Simulation summary

r²SCAN run on WNbTaC₃ (P3m1, trigonal), under biaxial strain of -0.5% in the (0001) plane finished: strain component in the direction normal to (0001) = 0.431 %
PBEsol run on ordered PbS₀.₂Se₀.₄Te₀.₄ (R3m, rhombohedral), under biaxial strain of -1.2% in the (0001) plane finished: strain component in the direction normal to (0001) = 1.325 %
PBEsol run on beta-Ge3N4 (P63/m), +2.4% biaxial strain in the (0001) plane finished: strain component in the direction normal to (0001) = -1.033 %
rev-vdW-DF2 run on BN (P-6m2), +1% biaxial strain in the (0001) plane finished: strain component in the direction normal to (0001) = -0.046 %
r²SCAN run on Ge₇C (P3m1, trigonal), under biaxial strain of -0.8% in the (0001) plane finished: strain component in the direction normal to (0001) = 0.204 %
PBE+D3(BJ) run on MoTiSe₂Te₂ (P6̄m2, hexagonal), under biaxial strain of -0.8% in the (0001) plane finished: strain component in the direction normal to (0001) = 0.442 %
PBE run on AlGa₂Sb₃ (P3m1, trigonal), under biaxial strain of +1.6% in the (0001) plane finished: strain component in the direction normal to (0001) = -0.470 %
PBE run on layered LiNiO2 (R-3m), -0.75% biaxial strain in the (0001) plane finished: strain component in the direction normal to (0001) = 0.494 %
PBE+D3(BJ) run on TaMoS2Se2 (P3m1), -3% biaxial strain in the (0001) plane finished: strain component in the direction normal to (0001) = 0.993 %
PBE+D3(BJ) run on ordered InSe₀.₅S₀.₅ (R3m, rhombohedral), under biaxial strain of +0.75% in the (0001) plane finished: strain component in the direction normal to (0001) = -0.624 %
PBEsol run on NbTaCN (P3m1, trigonal), under biaxial strain of -1.2% in the (0001) plane finished: strain component in the direction normal to (0001) = 0.686 %
PBE+D3(BJ) run on zirconium(IV) telluride (P3̄m1, trigonal), under biaxial strain of -2% in the (0001) plane finished: strain component in the direction normal to (0001) = 1.025 %
PBE run on YKS₂ (R3̄m, rhombohedral), under biaxial strain of -3% in the (0001) plane finished: strain component in the direction normal to (0001) = 1.853 %
PBEsol run on TiHfSi (P63/mmc), -1.2% biaxial strain in the (0001) plane finished: strain component in the direction normal to (0001) = 0.840 %
PBE run on barium zinc oxide (P3₁21, trigonal), under biaxial strain of +1.5% in the (0001) plane finished: strain component in the direction normal to (0001) = -1.469 %
PBEsol run on α-Si3N4 (P31c), +1% biaxial strain in the (0001) plane finished: strain component in the direction normal to (0001) = -0.557 %
PBE+D3(BJ) run on MoTaS₄ (P6̄m2, hexagonal), under biaxial strain of +0.5% in the (0001) plane finished: strain component in the direction normal to (0001) = -0.119 %
PBE run on Ti₄Hf₃N₇ (R3̄m, rhombohedral), under biaxial strain of -0.8% in the (0001) plane finished: strain component in the direction normal to (0001) = 0.626 %
PBEsol run on AgKBr₂ (P3̄m1, trigonal), under biaxial strain of +1.5% in the (0001) plane finished: strain component in the direction normal to (0001) = -1.226 %
LDA run on Ni₄CoSi₁₀ (R3̄m, rhombohedral), under biaxial strain of -2.4% in the (0001) plane finished: strain component in the direction normal to (0001) = 1.764 %
PBE+D3(BJ) run on ordered W₀.₅Mo₀.₅S₁.₅Se₀.₅ (P3m1, trigonal), under biaxial strain of -1.6% in the (0001) plane finished: strain component in the direction normal to (0001) = 0.561 %
PBEsol run on Ti₂CSn MAX phase, under biaxial strain of +0.8% in the (0001) plane finished: strain component in the direction normal to (0001) = -0.440 %
PBE run on ε-trinickel nitride, under biaxial strain of -1% in the (0001) plane finished: strain component in the direction normal to (0001) = 1.145 %
r2SCAN+D3(BJ) run on ordered Hf₀.₂Ti₀.₈S₀.₆Se₁.₄ (P3m1, trigonal), under biaxial strain of -2.4% in the (0001) plane finished: strain component in the direction normal to (0001) = 1.280 %